Within PET-MAD-S 1.6 (machine-learned potential), GeSiN2O (space group Cm, #8) ((100) biaxial strain, ε = -1.5%) is found to have an energy relative to the unstrained cell of 5.653 meV/atom and a mean in-plane stress, positive in tension of -4.763 GPa. β-Ge3N4 (+1.5% uniaxial deformation along [1-100]) was studied in DFT-PBEsol, where its energy relative to the unstrained cell equals 1.798 meV/atom and its uniaxial stress, positive in tension equals 3.196 GPa. Within DFT-PBEsol, In4PSb3 (space group Pmm2, #25) (+3.6% strain along [001], no Poisson relaxation) is found to have an energy relative to the unstrained cell of 8.362 meV/atom and a uniaxial stress, positive in tension of 2.287 GPa. Pt7NiGe2Si6 (space group Pm, #6) (+1.6% strain along [100], no Poisson relaxation) was studied in SevenNet-0 (machine-learned potential), where its energy relative to the unstrained cell equals 2.320 meV/atom and its uniaxial stress, positive in tension equals 2.963 GPa. Within DFT-PBEsol, wurtzite ZnS (space group P63mc) (-0.8% biaxial strain in the (0001) plane) is found to have an energy relative to the unstrained cell of 1.352 meV/atom and a mean in-plane stress, positive in tension of -1.280 GPa. palladium cobalt selenide (PdCoSe2) (space group R-3m, #166) ((0001) biaxial strain, ε = +2.4%) was studied in PET-OMat-S (machine-learned potential), where its energy relative to the unstrained cell equals 6.351 meV/atom and its mean in-plane stress, positive in tension equals 2.173 GPa. Within CHGNet 0.3.0 (machine-learned potential), W3MoGe3Si5 (space group Cm, #8) (-0.8% uniaxial deformation along [001]) is found to have an energy relative to the unstrained cell of 0.246 meV/atom and a uniaxial stress, positive in tension of -0.632 GPa. Within PET-MAD-S 1.6+D3(BJ) (machine-learned potential), BeZnSeTe (space group Pmm2, #25) (+3.6% (100) biaxial strain, out-of-plane dimension fixed) is found to have an energy relative to the unstrained cell of 10.60 meV/atom and a mean in-plane stress, positive in tension of 1.900 GPa. Within PET-OMAD-S+D3(BJ) (machine-learned potential), an isolated sheet of lead cadmium bromide (PbCdBr4) (under an in-plane biaxial strain of -0.5%) is found to have an energy relative to the unstrained cell of 0.203 meV/atom and a mean in-plane stress, positive in tension of -0.134 N/m. GaAlAsSb (space group R3m) (+0.8% biaxial strain in the (0001) plane) was studied in PET-OMat-S (machine-learned potential), where its energy relative to the unstrained cell equals 1.140 meV/atom and its mean in-plane stress, positive in tension equals 0.845 GPa. Within MACE-MPA-0 (machine-learned potential), Fe4GeSi3 (space group R3, #146) ((0001) biaxial strain, ε = +1%) is found to have an energy relative to the unstrained cell of 2.573 meV/atom and a mean in-plane stress, positive in tension of 3.585 GPa. Within DFT-r2SCAN, magnesium zinc telluride (Mg3ZnTe4) (space group Cmmm, #65) (+1.5% uniaxial deformation along [001]) is found to have an energy relative to the unstrained cell of 1.351 meV/atom and a uniaxial stress, positive in tension of 1.121 GPa. 2H-GaS ((0001) biaxial strain, ε = +3%) was studied in r²SCAN+D3(BJ), where its energy relative to the unstrained cell equals 16.98 meV/atom and its mean in-plane stress, positive in tension equals 4.000 GPa. Within PET-OMat-S+D3(BJ) (machine-learned potential), yttrium niobium oxide (YNbO4) (space group P2/c, #13) ((010) biaxial strain, ε = -0.75%) is found to have an energy relative to the unstrained cell of 1.409 meV/atom and a mean in-plane stress, positive in tension of -2.459 GPa. titanium niobium nitride (Ti3NbN4) (space group P4/mmm, #123) (+1.2% uniaxial deformation along [110]) was studied in DFT-PBE (remark: doubtful), where its energy relative to the unstrained cell equals 2.282 meV/atom. Within CHGNet 0.3.0+D3(BJ) (machine-learned potential), Zn8S2Se3Te3 (space group Pm, #6) ((001) biaxial strain, ε = -4.5%) is found to have an energy relative to the unstrained cell of 21.00 meV/atom and a mean in-plane stress, positive in tension of -3.055 GPa.